Calculations on ordered KTa0.5Nb0.5S3 (space group P4/m) (at 6 GPa) with r2SCAN yield a density of states within about 0.2 eV of the Fermi level of 0.207 states/eV per atom.
Calculations on Al7SrCaGe (space group P4mm) (on the lattice of BaSrAl7Ge) with PBE (remark: doubtful) yield a density of states within about 0.2 eV of the Fermi level of 0.321 states/eV per atom.
With PBE, we obtain for Mo3HfN4 (space group P2/m) (+2.25% shear strain between [001] and [010]) a density of states within about 0.2 eV of the Fermi level of 0.447 states/eV per atom, an energy relative to the unstrained cell of 3.867 meV/atom and a shear stress of 5.236 GPa.
With PBE, we obtain for orthorhombic nickel monosilicide (space group Pnma) (+0.8% biaxial strain in the (001) plane) a density of states within about 0.2 eV of the Fermi level of 0.278 states/eV per atom, an energy relative to the unstrained cell of 1.237 meV/atom and a mean in-plane stress, positive in tension of 2.133 GPa.
With PBE, we obtain for A15 Nb3Si (space group Pm-3n) (at 2 GPa) a density of states within about 0.2 eV of the Fermi level of 1.329 states/eV per atom.
Calculations on BiTl2K (space group Fm-3m) with PBE yield a density of states within about 0.2 eV of the Fermi level of 0.135 states/eV per atom and a mean Fermi velocity of 5.020 10⁵ m/s.
Calculations on Pt2VTe6 (space group C2/m) with PBE+D3(BJ) yield a density of states within about 0.2 eV of the Fermi level of 0.514 states/eV per atom, a spin polarisation near the Fermi level of 43.75 % and a largest spin moment on one atom of 1.795 μB.
Calculations on CuRuTaTi (space group P4mm) with r2SCAN yield a density of states within about 0.2 eV of the Fermi level of 0.563 states/eV per atom and a mean Fermi velocity of 2.744 10⁵ m/s.
Calculations on Ni4GeSi3 (space group Pm) with PBE yield a density of states within about 0.2 eV of the Fermi level of 0.255 states/eV per atom.
Calculations on K2WAgBr6 (space group Fm-3m) (at 4 GPa) with PBE yield a density of states within about 0.2 eV of the Fermi level of 1.053 states/eV per atom.
With r2SCAN+rVV10, we obtain for InLaN2 (space group P4/mmm) (at 6 GPa) a density of states within about 0.2 eV of the Fermi level of 0.210 states/eV per atom and a mean Fermi velocity of 2.995 10⁵ m/s.
With r2SCAN, we obtain for CdSnPbS3 (space group I4mm) a density of states within about 0.2 eV of the Fermi level of 0.030 states/eV per atom.
Calculations on ordered Sn0.25Ge0.75 (space group R3m) (+2% biaxial strain in the (11-20) plane, other dimensions held) with LDA yield a density of states within about 0.2 eV of the Fermi level of 0.086 states/eV per atom.
With r2SCAN, we obtain for WTaN2 (space group Cm) a density of states within about 0.2 eV of the Fermi level of 0.469 states/eV per atom.
With PBE, we obtain for ZrZn4Sb2As2 (space group P4/mmm) (+1.5% biaxial strain in the (001) plane) a density of states within about 0.2 eV of the Fermi level of 0.308 states/eV per atom and a mean in-plane stress, positive in tension of 1.502 GPa.
Calculations on NiAs-type chromium monotelluride (space group P6_3/mmc) (+2% biaxial strain in the (0001) plane, other dimensions held) with PBEsol (remark: not the ground state) yield a density of states within about 0.2 eV of the Fermi level of 1.214 states/eV per atom, a mean Fermi velocity of 3.028 10⁵ m/s and a largest spin moment on one atom of 3.733 μB. In experiments on unstrained CrTe (NiAs type, P63/mmc), the ordered moment is 2.45 μB (for Cr).